The reaction O-H* + BCl3 + MeNH2 → O-BCl2* + MeNH2·HCl (first ligand exchange) on α-cristobalite SiO2(101) with 4.9 single silanols per nm² (1.63 nm² cell) was studied in r2SCAN+rVV10 (remark: this method missed its lab check on barriers; a barrierless path may exist; a higher saddle may lie on the way; the saddle covers only a later part of the step; the saddle covers only part of the step), where its reverse barrier (from the adsorbed products) equals 0.13 eV.
Within r2SCAN+rVV10, an O3≡Si• dangling bond near the SiO2/Si(001) interface (3.1 Å into the amorphous SiO2 from interface 1, total charge 0, reaction: Si-Cl + H2O → Si-OH + HCl) (remark: one path at one site in one model; the top is that of the reactants' approach, before the bond breaks; the products have a lower arrangement; not checked against measurements) is found to have a reverse barrier of 0.91 eV.
a C dangling bond back-bonded to three Si atoms near the interface of SiO2 on the polar (0001) and (000-1) faces of 4H-SiC (0.8 Å into the 4H-SiC from interface 2, the C face, (000-1), of 4H-SiC against SiO2, total charge +1, reaction: C-H → bare C + H in a nearby bond) was studied in r2SCAN (remark: one path at one site in one model; the products have a lower arrangement; the same calculation in HSE06 missed its lab check), where its reverse barrier equals 0.58 eV.
The etch step (*N)SiF3 + HF(g) + NH3(g) → *NH + NH3(g) + SiF4(g) (HF breaking the last Si-N back bond, with NH3 as the proton's relay; once the site has reacted with 2 HF) on β-Si3N4(0001) with OH and NH coverages of 6.0 and 6.0 nm⁻² (cell area 1.50 nm²) was studied in RPBE//r2SCAN+rVV10 (remark: r2SCAN+rVV10 missed its lab check on barriers; a higher saddle may lie on the way; the surface is metastable, as it has a lower form), where its reverse barrier (from the adsorbed products) equals 1.88 eV.
Within RPBE//r2SCAN+rVV10, the etch step *Ga + *OH + HF(g) + NH3(g) → *Ga-F + H2O(g) + NH3(g) (HF turning OH into H2O, with NH3 as the proton's relay) on GaN(10-10), with one OH on each top Ga and one H on each top N (0.99 nm² cell) (remark: not checked against measurements; a higher saddle may lie on the way; the saddle covers only a later part of the step; the saddle covers only part of the step) is found to have a reverse barrier (from the adsorbed products) of 0.18 eV.
The etch step *Al + *OH + HF(g) + NH3(g) → *Al-F + H2O(g) + NH3(g) (HF turning OH into H2O, with NH3 as the proton's relay) on AlN(10-10) surface with one OH on every surface Al atom and one H on every surface N atom (cell area 0.93 nm²) was studied in rev-vdW-DF2//r2SCAN+rVV10 (remark: not checked against measurements; a higher saddle may lie on the way; the saddle covers only a later part of the step; the saddle covers only part of the step; the surface is metastable, as it has a lower form), where its reverse barrier (from the adsorbed products) equals 0.46 eV.
Within HSE06-D3(BJ)//r2SCAN+rVV10, the reaction SnCl3* → SnCl2* + Cl* (decomposition of an adsorbed fragment; the group's Cl moves to a surface Si atom that is three or more bonds from its site, and its Sn atom bonds to a surface Si atom that is three or more bonds from its site) at the two atoms of one dimer (Si-SnCl3 and Si-Cl) on Si(001)-(2×1), bare except at the reaction site (2.36 nm² supercell) (remark: r2SCAN+rVV10 missed its lab check on barriers; a higher saddle may lie on the way; may be too high, as neighbouring dimers tilt alike at a saddle; the saddle covers only a later part of the step; the saddle covers only part of the step; the surface rearranged as it relaxed) is found to have a reverse barrier of -0.07 eV.
Within rev-vdW-DF2//r2SCAN+rVV10, the reaction SiH3* → SiH2* + H* (further dissociation; following SiH3(NiPr2) → SiH3* + NiPr2*; the grafted Si is bonded to one Ge of the surface) on clean Ge(100)-p(2×2) with buckled dimers (1.28 nm² supercell) (remark: not checked against measurements; a lower path may exist; a spin crossing wasn't calculated; a state may be no true minimum; a structure isn't fully relaxed; its electronic state is in doubt) is found to have a reverse barrier of 0.79 eV.